[GFN1-xTB (tight binding)] 4H-Ge (P63/mmc), -1.6% uniaxial strain along [11-20]: total energy per atom referenced to zero strain = 1.811 meV atom⁻¹, uniaxial tensile stress (negative in compression) = -1.516 GPa
[PET-OMAD-S (machine-learned potential)] Y2HfTi3Ir4 (C222), +1.6% uniaxial strain along [100]: total energy per atom referenced to zero strain = 2.013 meV atom⁻¹, uniaxial tensile stress (negative in compression) = 2.125 GPa
[r2SCAN+D4] CsK3Cl4 (Cmmm), +4.5% biaxial strain in the (010) plane, other dimensions held: total energy per atom referenced to zero strain = 17.14 meV atom⁻¹, mean in-plane stress σ_∥ (positive = tensile) = 1.561 GPa
[r2SCAN+rVV10] mercuric cyanamide (HgCN2) (#14), -1.5% (010) biaxial strain: total energy per atom referenced to zero strain = 1.575 meV atom⁻¹, mean in-plane stress σ_∥ (positive = tensile) = -1.162 GPa
[PET-OMAD-S+D3(BJ) (machine-learned potential)] silver aluminum disulfide (AgAlS2) (#156), -1.6% (11-20) biaxial strain: total energy per atom referenced to zero strain = 5.325 meV atom⁻¹, mean in-plane stress σ_∥ (positive = tensile) = -3.054 GPa
[r2SCAN] zinc(II) selenide (ZnSe) (#160), -1% (0001) biaxial strain: total energy per atom referenced to zero strain = 1.940 meV atom⁻¹, mean in-plane stress σ_∥ (positive = tensile) = -1.388 GPa
[PBEsol] Ga4 Hg1 Sb4 Te1 (#160), uniaxial strain ∥ [11-20]: +1%: total energy per atom referenced to zero strain = 0.601 meV atom⁻¹, uniaxial tensile stress (negative in compression) = 0.660 GPa
[PBEsol] Ca1 O2 Sr1 (#141), uniaxial strain ∥ [110]: +1.5%: total energy per atom referenced to zero strain = 1.659 meV atom⁻¹, uniaxial tensile stress (negative in compression) = 2.318 GPa